DFT results

## orthorhombic B4 La2 Ni4 Rh1 (space group Fmmm)
AM05 results
remark: doubtful: it includes the strain energy of another functional's geometry
formation energy: -0.46 eV per atom

## triclinic P8 S1 Se11 (space group P1)
r2SCAN results
remark: doubtful: it includes the strain energy of another functional's geometry
formation energy: -0.08 eV per atom

## tetragonal Ca4 Li1 Nb2 O12 Ta1 (space group I4/mmm)
MACE-MPA-0 (machine-learned potential) results
formation energy: -2.85 eV per atom

## monoclinic Cs2 S1 Sr2 Te2 (space group C2/m)
HSE06 results
formation energy: -1.55 eV per atom

## Ga5Al3Se7S (space group P3m1)
PBEsol+D3(BJ) results
remark: doubtful: it includes the strain energy of another functional's geometry
formation energy: -0.57 eV per atom

## trigonal Be3 Hg3 Se1 Te5 (space group P3m1)
HSE06 results
formation energy: -0.32 eV per atom

## cubic Cu1 Ir1 (space group Pm-3m)
optB86b-vdW results
formation energy: 0.31 eV per atom

## Co4AsP3S4 (space group Cm)
HSE06 results
remark: doubtful: it includes the strain energy of another functional's geometry
formation energy: -0.57 eV per atom

## monoclinic C4 Cr2 Mo1 Ta1 (space group P2/m)
r2SCAN results
formation energy: -0.16 eV per atom

## trigonal S1 Se8 Sn5 Te1 (space group P3m1)
r²SCAN+D3(BJ) results
formation energy: -0.41 eV per atom

## tetragonal Ag5 Au4 (space group I4/mmm)
r2SCAN results
formation energy: -0.06 eV per atom

## monoclinic In2 Se3 Zr1 (space group P21/m)
vdW-DF2 results
remark: doubtful: it includes the strain energy of another functional's geometry
formation energy: -0.94 eV per atom

## monoclinic Au3 Cu4 In2 (space group C2/m)
r2SCAN results
formation energy: -0.07 eV per atom

## MnFe (space group P4/mmm)
LDA results
remark: doubtful: it includes the strain energy of another functional's geometry
formation energy: -0.08 eV per atom

## LiCu4In (space group F-43m)
r2SCAN results
formation energy: -0.11 eV per atom

## orthorhombic Ge2 Mn1 S1 Se2 (space group Imm2)
PBEsol results
formation energy: -0.25 eV per atom

## rhombohedral Bi2 Co1 In2 Ni1 (space group R3m)
r2SCAN results
formation energy: 0.08 eV per atom

## orthorhombic Cd1 Hg1 Se1 Te1 (space group Fmm2)
PBEsol results
formation energy: -0.31 eV per atom

## monoclinic Hf1 Pt1 Se6 Zr1 (space group Cm)
r²SCAN+rVV10 results
formation energy: -1.14 eV per atom

## C4H6N6S3 (space group C2/c)
SevenNet-0+D3(BJ) (machine-learned potential) results
formation energy: -0.05 eV per atom

## rhombohedral Au1 In1 Se2 (space group R-3m)
MS2 results
remark: doubtful: it includes the strain energy of another functional's geometry
formation energy: -0.26 eV per atom

## monoclinic Cd4 Ge1 O8 Si1 (space group P2/m)
SOGGA11 results
remark: doubtful: it includes the strain energy of another functional's geometry
formation energy: -1.12 eV per atom

## cubic Ag3 Hf1 Na1 Te4 (space group P-43m)
SevenNet-l3i5 (machine-learned potential) results
formation energy: -0.53 eV per atom

## rhombohedral H6 Rh1 Sc1 (space group R-3m)
HSE06 results
remark: doubtful: it includes the strain energy of another functional's geometry
formation energy: -0.34 eV per atom